First-principles data

With r²SCAN+rVV10, we obtain for lanthanum nitride (100) grown on Y₂MoO₆(100) a work of interfacial separation of 1.38 J/m^2, a minimum atom–atom distance between film and substrate of 2.41 Å and an interface dipole potential step ΔV of -1.31 eV.

Calculations on AlInP₂(100) [zincblende (110)] grown on Ba₂ZrO₄(001) with r²SCAN+rVV10 yield a work of interfacial separation of 0.81 J/m^2, a minimum atom–atom distance between film and substrate of 1.73 Å and an interface dipole potential step ΔV of 2.64 eV.